compound & symmetry & system & theory & result \\
\hline
Ru2ZrN & Cmmm & - & PBEsol+DMFT & largest lasting moment of a d shell in the paramagnet 0.105 μB; largest instantaneous moment of a d shell 1.596 μB; mass enhancement of the quasiparticles 1.123 \\
trigonal Pd₂S₃Se & P3̄m1 & - & PBEsol+DMFT & largest lasting moment of a d shell in the paramagnet 0.045 μB; largest instantaneous moment of a d shell 0.996 μB; mass enhancement of the quasiparticles 1.042 \\
tetragonal SbSrTi & I4/mmm & biaxially strained by +0.5% in the (110) plane & PBEsol+DMFT & largest lasting moment of a d shell in the paramagnet 0.912 μB; largest instantaneous moment of a d shell 1.867 μB; mass enhancement of the quasiparticles 1.889 \\
tetragonal MnNa₂Se₄Sn & I4̄ & - & PBEsol+DMFT & largest lasting moment of a d shell in the paramagnet 4.737 μB; largest instantaneous moment of a d shell 4.766 μB \\
tetragonal Ni₂PtSi₃ & P4/mmm & - & PBEsol+DMFT & largest lasting moment of a d shell in the paramagnet 0.028 μB; largest instantaneous moment of a d shell 0.955 μB; mass enhancement of the quasiparticles 1.056 \\
orthorhombic Ga₃TiV₂ & Cmmm & -1.2% strain applied along the [010] axis & PBEsol+DMFT & largest lasting moment of a d shell in the paramagnet 0.252 μB; largest instantaneous moment of a d shell 1.859 μB; mass enhancement of the quasiparticles 1.303 \\
tetragonal BaCuO₂SeSr & I4/mmm & +1.5% biaxial strain in (001), no Poisson relaxation & PBEsol+DMFT & largest lasting moment of a d shell in the paramagnet 0.010 μB; largest instantaneous moment of a d shell 0.305 μB; mass enhancement of the quasiparticles 1.001 \\
hexagonal Al₃Ti₄ & P6/mmm & under +3% shear between [11̄00] and [0001] & PBEsol+DMFT & largest lasting moment of a d shell in the paramagnet 0.154 μB; largest instantaneous moment of a d shell 1.656 μB; mass enhancement of the quasiparticles 1.192 \\